DFT results

* N2 adsorbed on a free monolayer of h-BN, coverage 0.74 per nm², intact: rev-vdW-DF2//r²SCAN+rVV10 (remark: not checked against measurements) adsorption energy E_ads (negative = exothermic) -0.10 eV
* aqueous cleavage of the Si-O bond of Si(OSiH3)2(OH)-OSiH3 (a cluster model of SiO2) by water (helped by NH4⁺), extra explicit waters: 3, etchant: 1 M, mechanism: associative: ωB97M-V/SMD//B3LYP-D4 (remark: this method missed its lab check) ΔE_elec of the reactant complex vs. separated reactants -42.4 kJ mol⁻¹, electronic energy of TS1 (Si–O bond formation and 2 H transfers) relative to the separated reactants 14.0 kJ mol⁻¹, electronic energy of INT1 (adduct) relative to the isolated reactants 2.2 kJ mol⁻¹, Eel(TS2, H transfer) − Eel(separated reactants) 6.1 kJ mol⁻¹, electronic energy of the adduct intermediate IM2 with respect to the separated reactants -4.3 kJ mol⁻¹, electronic energy ΔE of the third TS (rupture of the Si–O bond) measured from the isolated reactants -2.8 kJ mol⁻¹
* clean AlN(10-10), neutral Si atom on Al's site, 1.23 nm² cell: rev-vdW-DF2//r²SCAN+rVV10 (remark: r2SCAN+rVV10 missed its lab check) E(top layer) − E(layer 6) -0.88 eV, subsurface segregation energy from layer 6 to layer 2, negative if favored -1.18 eV, 6th-to-3rd-layer segregation energy, negative when segregation is favoured -0.38 eV, E_seg(6→4), negative = favourable -0.39 eV
* MoSi₂ (I4/mmm), random substitution of silicon by molybdenum, 3.2 defects per 100 lattice sites, i.e. 5% of the Si sublattice: r²SCAN on PBEsol geometries (remark: run without spin, though such a defect may be magnetic) density of states at the Fermi level 0.21 states/(eV atom)
* AlN(10-10), with one NH2 on each top Al and one H on each top N, band of the antisymmetric N-H stretch of weakly hydrogen-bonded NH2 bonded to Al (one mode per cell) at the reacting site after the step N-H* + Hf(NMe2)4 → N-Hf(NMe2)3* + HNMe2, 0.9 nm² cell: DFT-PBEsol (remark: the product may have lower forms) harmonic vibrational frequency 3453 cm-1
* reaction iPr-dad* → CH3CH(CH3)NCHCHNC(CH3)CH3* + H* on Ni/Si-terminated NiSi(111), iPr-dad: 1,4-diisopropyl-1,4-diazabutadiene: rev-vdW-DF2 (remark: not checked against measurements; the surface itself rearranges) reaction energy for separately adsorbed reactants and products 0.20 eV
* wurtzite BeO (P63mc), interstitial H, charge +1, C3v symmetry: HSE06 at r²SCAN's lattice hydrogen–oxygen bond distance in the defect center 0.954 Å, H···A distance (A = nearest acceptor faced by the defect H, here O) 2.147 Å
* Cu (Fm3̄m), interstitial-interstitial B–O complex, supercell with 108 lattice sites: RPBE on rescaled r²SCAN geometries (remark: not checked against measurements; the lone B has another site of nearly the same energy; only an order of magnitude, with no vibrational entropy) log10 of the equilibrium association constant K = [XY]/([X][Y]) in dilute solution at 100 °C (pair and free-solute concentrations per host atom) 6.4, log10 of the equilibrium association constant K = [XY]/([X][Y]) in dilute solution at 400 °C (pair and free-solute concentrations per host atom) 4.0
* aqueous [Ta(H2PO2)(OH)4(H2O)], octahedral, singlet, ligand bound by 1 O; ligand, in any protonation state: hypophosphite: B3LYP-D4/C-PCM with 12 explicit outer waters ⟨r(Ta–O_lig)⟩ 2.120 Å, mean tantalum–oxygen distance for coordinated OH⁻ 1.929 Å, average Ta–OH₂ bond length 2.313 Å, number of hydrogen bonds accepted from the solute by outer-shell water molecules 5, H-bond count with outer waters (solute as acceptor) 6
* diamond cubic Si (Fd-3m), interstitial C next to interstitial F, charge -1, atom: F with 1 Si at 1.67 Å, part of the defect: HSE06 ΔSCF on r²SCAN geometries (remark: such values missed their lab check, which had only other elements; one k-point can split like atoms by about 0.3 eV) F 1s core-level shift with respect to the fluorine interstitial in the +1 charge state -2.91 eV
* amorphous In-Zn oxide (In:Zn = 1:2), Zn atom (bonded to 5 O at 1.95 to 2.30 Å), defect-free, quenched sample 2: HSE06 on r²SCAN geometries (remark: such values missed their lab check; a learned potential made the glass) electric quadrupole interaction constant C_Q(⁶⁷Zn) 15.9 MHz
* Ir(111) surface with a 1/4 ML (2×2) oxygen overlayer in fcc hollow sites, P atom (in HP; bonded to H, and to O and 2 Ir of the surface) of reacted PH3 (split into HP (on Ir and O), OH (with O from the slab, with no bond to the surface) and H (on Ir)), at a coverage of 0.98/nm²: RPBE ΔSCF on r²SCAN+rVV10 geometries (remark: not checked against measurements; other products may be lower) ΔBE(P 2p3/2) vs. P bonded to 3 H in gas-phase PH₃, after adding the work function Φ of the adsorbate-free surface -0.83 eV
* reactant complex of the gas-phase reaction Si(CH3)2(N(CH3)2)2 + SiH3NHSiH3 → Si(CH3)2(N(CH3)2)(N(SiH3)2) + HN(CH3)2, singlet; second reactant: a molecular model of an imide bridge; surface modeled: silicon nitride: r²SCAN-D4//ωB97X-D3(BJ) (remark: not checked against measurements) enthalpy change from the free reactants at 298 K -30.3 kJ mol⁻¹
* gas-phase insertion pathway from BCl₃ + SiCl₂ to BCl₂SiCl₃: ωB97X-D3(BJ) ΔS‡(298 K, 1 bar) relative to separated reactants on the singlet surface -152.3 J/(mol K), ΔZPE‡ (singlet, relative to separated reactants) 1.0 kJ mol⁻¹
* epitaxial Cu strained to the in-plane lattice of Al(110), 1 ML film: r²SCAN+rVV10 electronic work function (EWF) 4.56 eV, nearest-neighbor distance from the first layer to substrate Al 2.40 Å, surface-layer spin moment per atom, magnitude, from Hirshfeld analysis 0.00 μ_B, surface d-band center vs. EF, top layer -3.22 eV
* D019 La₃Al, r2SCAN-optimized geometry: PBEsol + Boltzmann transport with a constant relaxation time (remark: the same calculation in r2SCAN missed its lab check on Hall coefficients for a constant mean free path; a component's sign depends on the scattering that is assumed) ordinary Hall effect (OHE) coefficient in a weak a-axis magnetic field at 295 K (negative for electrons) 0.064 ×10⁻¹⁰ m³/C, ordinary weak-field Hall coefficient at 295 K with the field along the c axis (negative for electron-like carriers) -3.31 ×10⁻¹⁰ m³/C, direction-averaged ordinary low-field Hall coefficient RH at 295 K (negative for electrons) -1.06 ×10⁻¹⁰ m³/C
* α-cristobalite SiO₂(101) with 4.9 single Si-OH groups per nm², reaction O-AlMeCl* + H2O → O-AlCl(OH)* + CH4 (co-reactant's ligand exchange; following O-H* + AlMe2Cl → O-AlMeCl* + CH4; the grafted Al is bonded to one O and one OH of the surface), A = 1.63 nm² per surface cell: r²SCAN+rVV10 zero-point vibrational contribution to the activation energy out of the adsorbed precursor state -0.13 eV, ΔZPE of the transition state relative to the separated reactants -0.02 eV, ΔE_ZPE of adsorption, prior to reaction 0.11 eV, ΔZPE of reaction (separated reactants → separated products) 0.03 eV
* CH2C(C)O adsorbed on Rh(211): optB88-vdW//rev-vdW-DF2 (remark: the same calculation in rev-vdW-DF2 missed its lab check) formation energy E_f with respect to gaseous CH₄, H₂O and H₂ 2.83 eV
* gaseous WF3(OH), name: trifluoro(hydroxo)tungsten: B2GP-PLYP-D3(BJ)//ωB97X-D3(BJ) (remark: not checked against measurements) VIE 9.06 eV, adiabatic ionisation energy 8.26 eV, E(neutral) − E(anion) with both at the neutral equilibrium geometry 0.80 eV, adiabatic EA 1.50 eV, vertical photodetachment energy of the anion 2.08 eV
* reaction W((CH3)3CN)2(N(CH3)2)2(g) → W(s) + 3/2 CH3C(CH2)CH3(g) + 2 CH3NCH2(g) + 2 HCN(g) + 3 H2(g): optB88-vdW//rev-vdW-DF2 (remark: this method missed its lab check, putting depositions too far uphill) electronic energy of reaction 7.51 eV, reaction free energy at 200 °C with each gas at 1 bar 1.16 eV, reaction free energy at 300 °C with each gas at 1 bar 0.06 eV, reaction free energy at 400 °C with each gas at 1 bar -1.06 eV
* non-crystalline In–Ga–Zn oxide with [In]:[Ga]:[Zn] = 2:1:3, O atom (bonded to 2 In and 2 Zn at 2.01 to 2.23 Å) (the higher in coupling of 2 such), pristine, quenched model 2: LAK on r²SCAN geometries (remark: such values missed their lab check; a learned potential made the glass) nuclear quadrupole coupling constant C_Q of ¹⁷O 3.22 MHz
* non-crystalline In–Ga–Zn oxide with [In]:[Ga]:[Zn] = 1:1:4, O atom (neighbours Zn at 1.90 Å (which has 3 O), Zn at 2.00 Å (4 O), Zn at 2.03 Å (5 O), Zn at 2.06 Å (4 O); 2.94 Å from the defect) at an O vacancy (charge +1; the missing O was bonded to 4 Zn; nearest metals Zn at 1.8 Å, Zn at 1.9 Å, Zn at 2.0 Å, Zn at 2.3 Å and Ga at 3.5 Å): LAK on r²SCAN geometries (remark: a learned potential made the glass; this form is never the stable one in HSE06) s-channel spin population in the atom's projector augmented-wave sphere 0.002 electrons, p contribution to the atom's net spin in its projector augmented-wave (PAW) sphere 0.056 electrons
* amorphous In-Zn-O with In:Zn = 1:5, In atom (neighbours O at 2.04, 2.08, 2.12, 2.13 and 2.20 Å; nearest metal Zn at 2.86 Å), pristine, quenched model 2: r²SCAN ΔSCF (remark: not checked against measurements; a learned potential made the glass) indium 3d core-level binding energy minus its mean value in the film without defects -0.56 eV
* rock-salt MgO with 1 Be for Mg in 16 formula units, (001) film clamped to the lattice of TiN, space group Cm: DFT-PBEsol (remark: not checked against measurements) lowest Γ-point optical phonon frequency (32-atom cell, no LO-TO splitting) 192 cm-1, highest zone-centre optical phonon frequency in the 32-atom cell without LO-TO splitting 687 cm-1